Simulation summary

When the (001) surface of ZrNi2B2C [I4/mmm] (no spin) is calculated with DFT (r2SCAN), the E_surf is 1.94 J/m².